Calculated properties

compound & symmetry & theory & remark & result \\
\hline
trigonal AgRhIO6 & P-31c, #163 & DFT (r2SCAN) & - & Fermi-level DOS projected onto Ag 4d orbitals (per eV per Ag atom) 0.57; Fermi-level DOS projected onto Rh 4d orbitals (per eV per Rh atom) 1.02; Fermi-level DOS projected onto I 5p orbitals (per eV per I atom) 0.045; Fermi-level DOS projected onto O 2p orbitals (per eV per O atom) 0.18 \\
tetragonal NaAlO2 & P4_12_12, #92 & DFT (r2SCAN) & - & theoretical band gap 4.42 eV \\
La4BiAs3 & Pmmm & r2SCAN+rVV10 & - & number of electrons in occupied 5d states per La atom 1.9; number of electrons in occupied 4f states per La atom 0.2; La 4f-band center vs. E_F (occupied states) -1.19 eV; number of electrons in occupied 6s states per Bi atom 1.5; Bi 6s-band center vs. E_F (occupied states) -10.05 eV; number of electrons in occupied 6p states per Bi atom 3.7 \\
cubic VFeRu2 & Fm-3m, #225 & DFT (r2SCAN) & - & reflectivity at 450 nm 64 %; reflectivity at 550 nm 67 %; reflectivity at 633 nm 62 %; reflectivity at 650 nm 62 % \\
trigonal Ca2Pd6Ge & P-3m1, #164 & DFT (r2SCAN) & - & average QTAIM charge of Ca 1.40 e; average QTAIM charge of Pd -0.53 e; average QTAIM charge of Ge 0.40 e \\
tetragonal La4Y5 & I4/mmm, #139 & DFT (r2SCAN) & - & average volume per atom 35.8 Å³ per atom \\
tetragonal SrZn11 & I4_1/amd, #141 & DFT (r2SCAN) & - & number of electrons in occupied 3d states per Zn atom 10; Zn 3d-band center vs. E_F (occupied states) -7.84 eV \\
monoclinic Ce2Sm2C2Br2Cl3 & C2/m, #12 & r2SCAN+rVV10 & 4f levels left out & theoretical band gap 0.00 eV \\